crystal	space group	system	method	remark	result
a Si dangling bond (backed by three C) near the interface of nitrided SiO2 on the polar faces of 4H-SiC	-	0.7 Å into the 4H-SiC from interface 1, the Si face, (0001), of 4H-SiC against nitrided SiO2, total charge 0, reaction: Si• + H2S → Si-SH + H	r²SCAN	one path at one site in one model; the bonds that change differ from those named; the end was held apart, and is no minimum; a doubtful saddle; no saddle lies above both ends; only H's modes are counted; not checked against measurements	ZPE(TS) − ZPE(initial state), H isotope -0.134 eV; ZPE correction to the forward barrier (D) -0.095 eV; ΔE$_{ZPE}$,rev (H) 0.000 eV; zero-point vibrational energy correction to the reverse activation barrier, deuterium isotope 0.000 eV; zero-point energy of the products minus that of the reactants, with hydrogen -0.134 eV; ΔZPE of reaction for D -0.095 eV
amorphous ternary oxide containing indium and zinc in a mole ratio of 2 to 1	-	O atom (bonded to 3 In and 1 Zn at 2.01 to 2.26 Å), quenched structure 6, no defects	r2SCAN with semicore states	such values missed their lab check; a learned potential made the glass	NQCC C_Q for ¹⁷O 2.18 MHz
ZrC	Fm$\bar{3}$m, no. 225	Bi diffusion via vacancies, substitutional on the C site, paired with V_C	RPBE on r2SCAN geometries	the same calculation in r2SCAN missed its lab check	extrinsic diffusion activation energy (fixed vacancy concentration) 3.08 eV
MoSi$_2$	I4/mmm, no. 139	O interstitial migration, slowest direction, parallel to [001]	r2SCAN + harmonic transition-state theory	not checked against measurements	base-10 logarithm of the diffusivity D (m²/s) at 100 °C -18.2; base-10 logarithm of the diffusivity D (m²/s) at 400 °C -12.8; base-10 logarithm of the diffusivity D (m²/s) at 800 °C -10.4; diffusion activation energy Q (from the slope of the Arrhenius plot at 400 °C) 0.89 eV; log10 of the diffusion pre-exponential factor D$_0$ (m²/s) at 400 °C -6.2